HSE06 ΔSCF on r2SCAN geometries gives a Ga atom (neighbours O at 1.80, 1.89 and 1.90 Å; H at 1.58 Å; nearest metal In at 3.05 Å; 1.58 Å from the defect) at an O vacancy holding one H (charge +1; as H on metal; the missing O was bonded to 1 In, 2 Ga and 1 Zn; nearest metals Ga at 1.7 Å, In at 2.5 Å, Ga at 2.6 Å, Zn at 2.7 Å and Ga at 3.4 Å) in reduced-density amorphous InGaZnO₄ (ρ = 5.53 g cm⁻³) (remark: not checked against measurements; a learned potential made the glass; without the cell's charged background, about 0.2 eV higher per unit of positive charge) a gallium 2p core-level binding energy minus its mean value in the film without defects of -0.31 eV.